Calculated properties

## MAX-phase CGaNb2, single copper impurity atom
r²SCAN results
heat of solution of Cu: 0.69 eV
heat of solution of Cu at saturation: 0.69 eV
change of volume by one atom of Cu: 1.2 Å³
excess of the heat at saturation over that from the element: 0.00 eV

## NScZr3 in Pm-3m, #221, single copper impurity atom
r²SCAN results
heat of solution of Cu: 0.04 eV
heat of solution of Cu at saturation: 0.57 eV
change of volume by one atom of Cu: -9.0 Å³
excess of the heat at saturation over that from the element: 0.53 eV

## Co7NiSi16 in Fm-3m, #225, single copper impurity atom
PBEsol results
heat of solution of Cu: -0.34 eV
heat of solution of Cu at saturation: -0.18 eV
change of volume by one atom of Cu: 2.4 Å³

## Ir3Rh7 in C2/m, #12, single copper impurity atom
r²SCAN results
heat of solution of Cu: 0.06 eV
heat of solution of Cu at saturation: 0.06 eV
change of volume by one atom of Cu: -1.9 Å³
excess of the heat at saturation over that from the element: 0.00 eV

## inverse Heusler CoFe2Ga, single copper impurity atom
r²SCAN results
heat of solution of Cu: -0.31 eV
heat of solution of Cu at saturation: -0.15 eV
change of volume by one atom of Cu: 1.0 Å³
excess of the heat at saturation over that from the element: 0.16 eV

## AlB2-type B2Nb, single copper impurity atom
r²SCAN results
heat of solution of Cu: 0.84 eV
heat of solution of Cu at saturation: 0.84 eV
change of volume by one atom of Cu: 7.6 Å³
excess of the heat at saturation over that from the element: 0.00 eV

## B2 RuSi, single copper impurity atom
r²SCAN results
heat of solution of Cu: -0.63 eV
heat of solution of Cu at saturation: -0.63 eV
change of volume by one atom of Cu: -0.9 Å³
excess of the heat at saturation over that from the element: 0.00 eV

## Ta4W3 in I4/mmm, #139, single copper impurity atom
r²SCAN results
heat of solution of Cu: 0.41 eV
heat of solution of Cu at saturation: 0.41 eV
change of volume by one atom of Cu: -2.9 Å³
excess of the heat at saturation over that from the element: 0.00 eV

## TaWMo in Fmm2, dilute Cu solute
r²SCAN results
heat of solution of Cu: 1.35 eV
heat of solution of Cu at saturation: 1.35 eV
change of volume by one atom of Cu: -4.0 Å³
excess of the heat at saturation over that from the element: 0.00 eV

## GeSi3Ti2 in C222_1, #20, single copper impurity atom
r²SCAN results
heat of solution of Cu: 1.01 eV
heat of solution of Cu at saturation: 1.13 eV
change of volume by one atom of Cu: -0.2 Å³

## B2Co6Ge in Immm, #71, single copper impurity atom
r²SCAN results
heat of solution of Cu: 0.40 eV
heat of solution of Cu at saturation: 0.40 eV
change of volume by one atom of Cu: -0.3 Å³
excess of the heat at saturation over that from the element: 0.00 eV

## Rh3Ru5 in Pmm2, #25, single copper impurity atom
r²SCAN results
heat of solution of Cu: 0.36 eV
heat of solution of Cu at saturation: 0.36 eV
change of volume by one atom of Cu: -1.2 Å³
excess of the heat at saturation over that from the element: 0.00 eV